Calculated properties

hydroxylated monoclinic HfO2(-111), with 2.3 terminal OH and 2.3 bridging OH per nm², HfCl4 adsorbed on a full inhibitor layer of butanethiol (bound by BuSH + OH* → C4H9S* + H2O; 3.8 per nm²), 1.31 nm² cell by r2SCAN+rVV10 (remark: it binds more strongly between the inhibitors) → shortest Cl–Hf distance between the molecule and the surface (Cl in the molecule, Hf in the surface) 2.86 Å, d(Hf_mol···S_inh), shortest 2.64 Å, Δz of the precursor's Hf from the undisturbed layer's top heavy atom, positive above it -2.3 Å, Bader net charge of the adsorbate -0.12 e